First-principles data

Mg2TaN3 (Cmc21) / r²SCAN / density 5.70 g/cm³ / cohesive energy 5.56 eV/atom
Br6LiMnRu (P312) / r2SCAN+U+rVV10 / theoretical band gap 0.23 eV
Rb2NaAs7 (R3) / HSEsol / net moment 0.00 μB per atom
chalcopyrite As2MgSi / DD-r2SCANH with spin-orbit coupling / excess of the least direct gap over the band gap by DD-r2SCANH 0.00 eV
Mo3O8Sn2 (P3m1) / r2SCAN+rVV10 / shear modulus 25 GPa / Young's modulus 65 GPa
BeCrO4 (I-4) / r²SCAN / net moment 0.00 μB per atom
Co4P3Ta (Imm2) / r²SCAN / density 8.84 g/cm³ / energy above competing phases 183 meV/atom / cohesive energy 5.04 eV/atom / states at Fermi level 0.49 per eV per atom
BH4Li (P6_3mc) / r²SCAN / density 0.76 g/cm³ / energy above competing phases 45 meV/atom / cohesive energy 3.18 eV/atom [experiment: BH4Li (Pnma): density 660 kg/m³, or 0.66 g/cm³ (298 K)]
RbAgS (Cmcm) / r²SCAN / energy of formation -0.80 eV per atom
Ge2Mn5Pd13 (Amm2) / GGA-PBE / energy above competing phases 5 meV/atom
Na2MgCl4 (Pbam) / GGA-PBE / theoretical band gap 4.89 eV
Al2Th (I4_1/amd) / r²SCAN / net moment 0.00 μB per atom